DFT results

We ran HSE on Zn₅SbO₇F (space group No. 8) and found that its calculated min. direct gap is 3.06 eV, its volumetric mass density is 6.05 g/cm^3 and its decomposition energy (negative if stable) is 13 meV per atom.

When CsIn₂Te₄ (space group No. 2) is calculated with r2SCAN+rVV10, the average surface energy of the equilibrium crystal shape is 0.20 J/m2, the surface area fraction of the dominant form on the equilibrium crystal shape is 26 %, the Wulff shape flatness is 1.26, the equilibrium crystal shape (ECS) elongation is 1.98, the Wulff crystal sphericity is 0.84 and the formation energy at a particle size of 5 nm is -0.545 eV/atom.